[DFT (r2SCAN)] TiTaN2 (titanium tantalum nitride) (space group I41/amd, tetragonal), V_Ta–H complex, H neighboring 1 N, after a single Ti hop from its own site to one normally held by Ta (remark: not checked against measurements; the real crystal is probably full of vacancies, unlike this ideal one; the lone vacancy reconstructs, with one Ti atom moved from its own site to a site of Ta): binding energy of interstitial H to the vacancy (positive if they attract, without zero-point energy) = 0.93 eV, binding energy of interstitial H to the vacancy (positive if they attract, with zero-point energy) = 0.91 eV